DFT results

* CsTe (Pbam): DFT-r2SCAN calculated band gap 1.32 eV